Computed values

Calculations on Ni4BC [P-3m1] (2 + 2 superlattice) with SevenNet-0 (machine-learned potential) yield a volume per atom of 9.4 Å³ per atom.